- Ta₂NbPAs₂ [Pm]: r²SCAN density of states within about 0.2 eV of the Fermi energy 0.331 states/eV per atom
- NaGaSe₂, free-standing 2D crystal: LDA density of states within about 0.2 eV of the Fermi energy 1.244 states/eV per atom